Tl2Mn2CrS6 (C2/m) by r2SCAN+SOC => magnetic anisotropy energy density 0.24 MJ/m³, magnetic anisotropy energy (MAE) 0.12 meV per magnetic atom, μ₀H_a 1.2 T, hardness parameter κ 1.13, upper bound on (BH)_max 47 kJ/m³
Ni2ZrSnO6 (R3) by r2SCAN+U => root-mean-square displacement of oxygen along the c axis at 298 K 0.074 Å, square root of the mean-square displacement (MSD) of O along an axis normal to c at 298 K 0.070 Å
monolayer SnS on AuAl2(111) by r2SCAN+rVV10 (remark: the sheet didn't stay whole) => VL shift on addition of the two-dimensional layer -0.382 eV
Sr2InTiS5 (Cmc21) by r2SCAN => antiferromagnetic-to-paramagnetic transition temperature 9.8 K, mean-field transition temperature T_MF 50 K, Curie-Weiss temperature θ_CW 39 K, spin-wave velocity along the fastest direction 3.0 km s⁻¹
P-43m Cu3TaSe4(110) on R-3m Ba3V2O8(01-12) by r2SCAN+rVV10 => work of interfacial separation 0.80 J/m^2, interface dipole potential 2.54 eV
Sr2ZnBiN (P21/m) by r2SCAN+rVV10 shifted to the HSE06 gap => theoretical absorption onset energy minus bandgap 0.22 eV, optical absorption edge at 10 μm⁻¹ (direct transitions only) 2.15 eV
La2CuAu (Pmc21) by r2SCAN => modulus of the gold nuclear quadrupole coupling e²Qq/h 334 MHz, highest nuclear quadrupole resonance frequency of gold 173 MHz
Mo2Rh9Ir (P-1) by r2SCAN => principal EFG component V_zz at the Ir site 2.47 ×10²¹ V/m², Ir-site field-gradient asymmetry parameter 0.19
PdSb2S4 (P21/c), holes by r2SCAN+SOC (remark: The undoped crystal's own electrons and holes change the coefficient by 10 μV/K or more up to 10¹⁹ per cm³ at 900 K, and the second set's often at heavier doping and lower temperature too. Those values hang on the gap, and on giving electrons and holes the same relaxation time. r2SCAN usually makes a gap too narrow. HSE06 gives these bands a gap of 1.40 eV) => thermopower S with 1e+21 carriers/cm³ at 300 K 25 μV K⁻¹
V5CrFe2 (I4/mmm) by r2SCAN+SOC => magnetic anisotropy energy density 0.096 MJ/m³, magnetic anisotropy energy (MAE) 0.0076 meV per magnetic atom
RbTlHgCl6 (P312) by r2SCAN+rVV10 => principal EFG component V_zz at the Hg site 1.05 ×10²¹ V/m², Hg-site field-gradient asymmetry parameter 0.00, modulus of the mercury nuclear quadrupole coupling e²Qq/h 9.81 MHz, highest nuclear quadrupole resonance frequency of mercury 4.91 MHz
Sr2CuZn2P3 (P63/mmc), holes by HSE06+SOC => maximum PF/τ at 300 K 8.1 ×10¹⁰ W/(m K² s), maximum PF/τ at 600 K 19 ×10¹⁰ W/(m K² s), maximum PF/τ at 900 K 28 ×10¹⁰ W/(m K² s)